Q: What does ωB97X-D3(BJ) give for the gas-phase insertion Si(CH3)3(N(CH3)2) + SiCl2 → CH3N(CH3)Si(CH3)2SiCl2CH3?
A: The Si-C distance (broken bond, in the product) is 3.64 Å, the Si-C Mayer bond order (broken bond, in the product) is 0.00, the Si-Si distance (new bond in the product) is 2.33 Å, the Si-Si Mayer bond order (new bond in the product) is 0.87, the Si-C distance (new bond in the product) is 1.86 Å and the Si-C Mayer bond order (new bond in the product) is 1.16.

Q: What does PBEsol ΔSCF on r2SCAN+rVV10 geometries give for a Si atom (bonded to 3 Cl and Si, and to 2 O of the surface) of intact adsorbed Si2Cl6 on OH-terminated amorphous InGaZnO<sub>4</sub> (6.9 OH nm⁻²) (surface concentration Γ = 0.86 nm⁻²) (remark: not checked against measurements; one small patch, and a learned potential made the glass; the surface is metastable, as it has a lower form; at best metastable, as a reacted form is lower; a bond of the surface opens)?
A: The core-level Si 2p3/2 binding-energy shift (relative to Si bonded to 3 Cl and Si in gaseous Si2Cl6) is -1.89 eV.

Task: estimate the HSE06-D3(BJ)//r2SCAN+rVV10 result for the reaction N-H* + SiMe3(NMe2) → N-SiMe3* + HNMe2 (first ligand exchange) on aminated monoclinic HfO2(001), with 3.8 bridging NH2 and 3.8 bridging OH per nm² (in-plane supercell area 1.06 nm²) (remark: not checked against measurements).
Answer: adsorption energy before reaction (negative if bound) -0.86 eV, reaction energy (from the separated reactants to the separated products) -0.46 eV, reaction energy (from the separated reactants to the adsorbed products, before desorption) -0.92 eV and desorption energy of the gaseous product 0.46 eV

Task: estimate the r2SCAN on r2SCAN+rVV10 geometries result for a surface Si atom (bonded to 4 Ni and Si, and to S of the adsorbate; level with the adsorbate-free surface's top heavy atom) beside intact adsorbed SOCl2 on clean NiSi(010) surface (indexed in Pnma with b as the shortest axis) (surface concentration Γ = 0.89 nm⁻²) (remark: the thin slab distorts; the surface is metastable, as it has a lower form; at best metastable, as a reacted form is lower).
Answer: Bader charge of Si (ground state) 0.52 e and Bader charge of Si (with the core hole, counting its charge) -0.22 e

Task: estimate the r2SCAN result for an In atom (neighbours O at 2.11, 2.18, 2.23, 2.23, 2.27 and 2.27 Å; nearest metal In at 3.15 Å; 4.1 Å from the defect) at an O vacancy (charge +1; the missing O was bonded to 2 In, 1 Ga and 1 Zn; nearest metals Ga at 1.8 Å, In at 2.3 Å, In at 2.4 Å, Zn at 2.5 Å and Ga at 3.2 Å) in amorphous 2:1:3 indium-gallium-zinc oxide (remark: not checked against measurements; a learned potential made the glass; it may ionize in a larger cell; this method's Ga and In couplings were 30 to 70% too small in two measured radicals; the isotropic part lacks core polarization; this form is never the stable one in HSE06).
Answer: isotropic ¹¹⁵In hyperfine coupling 182 MHz, principal ¹¹⁵In hyperfine value (smallest in size) 181 MHz, principal ¹¹⁵In hyperfine value (middle in size) 182 MHz and principal ¹¹⁵In hyperfine value (largest in size) 183 MHz

Q: What does HSE06 (relaxed in HSE06) give for interstitial H in amorphous In-Ga-Zn oxide (In:Ga:Zn = 1:1:4) (24 sampled sites that can trap electrons, Fermi level at the conduction band minimum) (remark: a learned potential made the glass)?
A: The share of sites whose stable charge is +1 is 96 % and the share of sites whose stable charge is -1 is 4 %.

Task: estimate the r2SCAN-D4//ωB97X-D3(BJ) result for the gas-phase dissociation InMe(OiPr) → InMe + OiPr (remark: not checked against measurements).
Answer: bond dissociation energy at 0 K 2.00 eV

Q: What does B3LYP-D4/C-PCM give for the first transition state in the aqueous cleavage of the Zn-O bond of Zn(OH)(H2O)2-OIn(OH)2(H2O) (a cluster model of an oxide of In, Ga, Zn or Sn, such as IGZO or ITO) by F⁻ (3 further explicit waters, etchant at 1 mol/L, a path on which the metal first binds the new group; at this point: Zn-F forms)?
A: The Zn-O distance (bond to the leaving group) is 1.997 Å, the magnitude of the imaginary frequency is 100 cm-1, the Zn-F distance (forming bond) is 2.435 Å and the angle between the forming bond and the bond to the leaving group is 82 degrees.

Q: What does r2SCAN on r2SCAN+rVV10 geometries give for an O atom (in Cl2MoO2; bonded to Mo, and to Si of the surface) of reacted MoO2Cl2 (inserted into a surface Si-Si bond) on Si(100)-(2×1):H,OH with one of each on every dimer and all OH along the same edge of the row (surface concentration Γ = 0.85 nm⁻²) (remark: other products may be lower; less sure, as electrons probably drifted into a level that the hole pulls down)?
A: The Bader charge of O (with the core hole, counting its charge) is -0.84 e and the adsorbate's gain of Bader electrons with the core hole (which overstates the charge transfer) is 0.46.

Q: What does HSE06+D3(BJ) give for an O vacancy near the interface of amorphous HfO<sub>2</sub> on single-layer WS<sub>2</sub> (1.1 Å into the amorphous HfO2 from interface 1, total charge +2, reaction: H in the O vacancy + H on a nearby anion → the vacancy + H2) (remark: one path at one site in one model; may include a change elsewhere in the stack; not checked against measurements)?
A: The reverse barrier is 1.24 eV.

Task: estimate the HSE06 result for O on C's site in 4H-SiC in P63mc (4H polytype, hexagonal (h) C site, charge +1, 1 unpaired electron) (remark: from a small supercell, whose images affect the defect strongly).
Answer: distance from O to Si (the nearest Si) 1.82 Å, stretching force constant between O and Si (the nearest Si) 3.7 eV/Å², distance from O to Si (the 2nd to 3rd nearest Si) 1.85 Å, stretching force constant between O and Si (the 2nd to 3rd nearest Si) 2.4 eV/Å², distance from O to Si (the 4th nearest Si) 2.55 Å and stretching force constant between O and Si (the 4th nearest Si) 2.6 eV/Å²

Task: estimate the rev-vdW-DF2 result for Pd in place of one Al atom in the top plane of the Al-terminated RuAl(100) surface.
Answer: height of Pd above the clean surface's top atoms 0.41 Å, displacement of Pd from the lattice site 0.41 Å, distance from Pd to the nearest Ru 2.72 Å, distance from Pd to the nearest Al 2.89 Å, Bader charge of Pd -0.51 e and largest displacement of a host atom 0.13 Å